Calculated properties

crystal & space group & functional & bulk modulus B_0 [GPa] \\
\hline
Sr2AlGeO6 & Fm-3m, cubic & DFT-PBEsol & 174 \\